Task: estimate the r2SCAN meta-GGA result for Y<sub>2</sub>BiSe<sub>4</sub> [Imma].
Answer: shear modulus G 21 GPa and Young's modulus of elasticity 55 GPa

Q: What does r2SCAN meta-GGA give for Lu<sub>5</sub>Y<sub>5</sub>Ni<sub>4</sub>Pt<sub>4</sub>Cu<sub>2</sub>Pb<sub>2</sub>Sb<sub>8</sub> [I-4]?
A: The shear modulus G is 55.1 GPa and the Young's modulus of elasticity is 139 GPa.

Task: estimate the r2SCAN meta-GGA result for Y<sub>2</sub>NiRh [Fm-3m].
Answer: volume 20 Å^3/atom

Task: estimate the r2SCAN meta-GGA result for Ca<sub>6</sub>Ta<sub>7</sub>N<sub>14</sub> [R-3].
Answer: ΔR between polarizations at 555 nm 9 points

Q: What does r2SCAN meta-GGA give for Sr<sub>3</sub>Au<sub>2</sub>Al<sub>2</sub>O<sub>5</sub> [I2<sub>1</sub>3]?
A: The B<sub>0</sub> is 83 GPa.

Task: estimate the HSE06 hybrid DFT result for CdZnHf<sub>2</sub>N<sub>4</sub> [R3m].
Answer: calculated band-gap energy 2.5 eV

Task: estimate the PBEsol, with the gap widened to HSE06's result for WMoTe<sub>4</sub> [P-6m2] (carriers: holes).
Answer: electronic part of the relative permittivity after widening the bandgap to that of HSE06 16.3 and static permittivity ε<sub>s</sub> (HSE06-corrected band gap) 17.5

Q: What does linear response in PBEsol give for PdPb<sub>2</sub>Bi<sub>2</sub> [P4/nmm]?
A: The electron-phonon coupling strength is 0.99.

Task: estimate the r2SCAN meta-GGA result for Ti<sub>2</sub>TaMoC<sub>4</sub> [P2/m].
Answer: ω<sub>log</sub> (r2SCAN) 23.1 meV, London magnetic penetration depth of the defect-free crystal from r2SCAN 56 nm, ξ<sub>clean</sub> (r²SCAN) 43 nm, relative width of the superconducting gap distribution on the Fermi surface (r2SCAN functional) 102 %, electron–phonon coupling constant times mean square phonon energy in r2SCAN 1206 meV² and defect-free depairing current density j<sub>dp</sub> 75 MA/cm²

Task: estimate the r2SCAN meta-GGA result for Ti<sub>4</sub>N<sub>3</sub> [Pm-3m].
Answer: largest atomic magnetic moment 0.24 μ_B, net magnetization 0.19 T, spin polarization ratio at the Fermi energy (absolute value) 19 % and energy of the lowest non-ferromagnetic order relative to the ferromagnetic state 6 meV per magnetic atom

Task: estimate the GGA-PBEsol result for NaLi<sub>2</sub>NiBe<sub>2</sub>Ga<sub>4</sub>As<sub>4</sub> [R-3m].
Answer: magnetic moment 0.0 μ_B/atom

Q: What does HSE06 hybrid DFT give for AgMg<sub>2</sub>InTe<sub>4</sub> [I-42m]?
A: The calculated band-gap energy is 2.1 eV.